Simulation summary

Compound; Space group; Case; Functional; Result
PdAlF6; P-1; -; r²SCAN; hole effective mass at 5° from [1−11] 10 m_0
Y3Zn4Al2; C2/m; -; r²SCAN; "Y 4d projected DOS at the Fermi level (states/eV per Y atom) 1.22; Zn 3d projected DOS at the Fermi level (states/eV per Zn atom) 0.018; Al 3p projected DOS at the Fermi level (states/eV per Al atom) 0.31"
Na2Pu2TiSe6; C2/m; -; r2SCAN+rVV10; "Pu 6d electron count per atom (filled states) 2.1; Pu 5f electron count per atom (filled states) 5.3; band center ε_5f − EF of occupied Pu states -0.99 eV; Ti 3d electron count per atom (filled states) 2.5; band center ε_3d − EF of occupied Ti states -3.22 eV; Se 4p electron count per atom (filled states) 4.6"
CsTlRhCl6; P312; -; HSE; computed energy gap 0.84 eV
Sr2PaScBi4; P2/m; -; r2SCAN+rVV10; average volume per atom 33.6 Å^3/atom
RhIrCuGe; F-43m; -; r²SCAN; "Rh 4d projected DOS at the Fermi level (states/eV per Rh atom) 0.44; Ir 5d projected DOS at the Fermi level (states/eV per Ir atom) 0.44; Cu 3d projected DOS at the Fermi level (states/eV per Cu atom) 0.16; Ge 4s projected DOS at the Fermi level (states/eV per Ge atom) 0.013; Ge 4p projected DOS at the Fermi level (states/eV per Ge atom) 0.090"
C12H12HgI2N2; P-1; -; r2SCAN+rVV10; "E_above_hull 178 meV/atom; atomization energy per atom 4.69 eV per atom; volumetric mass density 2.97 g/cm³; formation energy E_f calculated with spin–orbit coupling (SOC) -0.072 eV per atom"
Ta2Fe; P-3m1; -; r²SCAN; "principal component of the electric field gradient at the iron site 0.65 ×10²¹ V/m²; EFG asymmetry parameter η at the Fe site 0.01"
KCaAsI6; P312; -; r2SCAN+rVV10 shifted to the HSE06 gap; "direct absorption edge (α = 1 μm⁻¹) 3.23 eV; computed offset of the absorption onset above the band gap 0.02 eV; direct absorption edge (α = 10 μm⁻¹) 3.32 eV; direct optical absorption coefficient α at λ = 589 nm 0.00 per μm; limiting efficiency of a 0.5-micrometre-thick solar cell based on the direct absorption spectrum 2.6 %"
RbTl2WF6; C2/m; -; r2SCAN+U; "effective density of states in the valence band at 300 K 9e+20 per cm³; splitting between the top valence band and the next same-spin band 0.08 eV; separation of the valence-band edges of the two spin channels 2.76 eV"
BaCaS2; P4/nmm; -; r2SCAN + SOC; "magnitude of the valence-band spin splitting 0.00 meV; valence-band spin-splitting strength αv 0.00 eV Å; CB spin splitting 0.00 meV; spin-splitting coefficient α for conduction electrons 0.00 eV Å"
Zr7O11N2; P1; -; r²SCAN; "pressure derivative of the band gap 4.1 meV/GPa; computed band gap volume deformation potential -0.84 eV; computed slope of the minimum direct gap vs. ln(V/V0) -0.93 eV; bulk modulus of elasticity 205 GPa"
Ta3Nb6W; P2_1/m; -; r²SCAN; "Ta 5d electron count per atom (filled states) 3.9; band center ε_5d − EF of occupied Ta states -1.67 eV; Nb 4d electron count per atom (filled states) 4.3; band center ε_4d − EF of occupied Nb states -1.76 eV; W 5d electron count per atom (filled states) 4.9; band center ε_5d − EF of occupied W states -1.93 eV"
Na4InIr3S8; R-3m; 193Ir Mössbauer spectrum; r²SCAN; δIS (Ir, rel. to Ir metal) -0.99 mm/s
BaGeS2; P2_1/c; -; r2SCAN+rVV10; "E_above_hull 101 meV/atom; atomization energy per atom 4.53 eV per atom; volumetric mass density 4.25 g/cm³"
Mg2Pd5InSi2; P4/mbm; -; r²SCAN; average volume per atom 16.2 Å^3/atom
Ba2Au4Ge5; Fmmm; -; r²SCAN; "interband ε2 at 0.5 eV 98; interband ε2 at 0.75 eV 59; interband ε2 at 1 eV 39; interband ε2 at 1.25 eV 27; interband ε2 at 1.5 eV 23; interband ε2 at 2 eV 16"
Ba5LaPd4; C2/m; -; r²SCAN; B0 21 GPa
CaNiH4; Cmcm; -; r²SCAN; magnetic moment 0.00 Bohr magnetons per atom
TaNb4W4; I4/mmm; -; r²SCAN; "real permittivity ε′ at 633 nm -1.7; imaginary relative permittivity (2nk) at 633 nm 24"
Nb2NiRh3; Cmmm; -; r²SCAN; "interband ε2 at 0.5 eV 57; interband ε2 at 0.75 eV 47; interband ε2 at 1 eV 43; interband ε2 at 1.25 eV 40; interband ε2 at 1.5 eV 48; interband ε2 at 2 eV 40"
Sr3In2Ga4; C2/m; -; r²SCAN; C46 -7.3 GPa
LaScPd5Si2; P4/mmm; -; r²SCAN; "unscreened free-electron (Drude) plasma energy 3.18 eV; energy of the lowest-lying plasmon 12.82 eV; plasmonic quality factor −ε1/ε2 at 633 nm 0.07; total solar absorptance of an opaque surface 42 %; light transmittance τv of a 10 nm layer 22 %; hyperbolic spectral bandwidth Δ(ħω) 0.00 eV"
CoCr3P6Te2O24; P1; -; r2SCAN+U; "electron density-of-states effective mass 14 m_0; effective conduction band density of states (300 K) 1.3e+21 per cm³; energy offset of the next same-spin conduction band 0.65 eV; exchange splitting between the conduction band minima of the two spin channels 0.36 eV; valence-band hole effective mass 31 m_0; mdh* 10 m_0"